{"formula": "GaN", "case": "Rh in an interstitial position (Rh_i), charge +2, spin 1/2, about Cs symmetry, nucleus: Ga with 4 N at 1.82 to 2.11 Å and 1 Rh at 2.30 Å, 2.3 Å from the atom with the most spin, mean of 2 alike", "xc": "DD-PBE0 on HSE06 geometries", "⁶⁹Ga quadrupole coupling constant [MHz]": -66.5, "net unpaired spin inside the atomic Voronoi polyhedron [electrons]": -0.003}
{"formula": "β-Ga2O3", "case": "Zn at the Ga position complexed with Al at the Ga position (Zn_Ga–Al_Ga), charge 0, spin 1/2, on the Ga site with 4 O at a mean 1.84 Å and the Ga site with 6 O at a mean 2.00 Å, about C1 symmetry, nucleus: Ga with 6 O at 1.93 to 2.09 Å, 3.43 Å from the atom with the most spin", "xc": "r²SCAN on HSE06 geometries", "⁶⁹Ga quadrupole coupling constant [MHz]": -13.6, "net unpaired spin inside the atomic Voronoi polyhedron [electrons]": -0.002}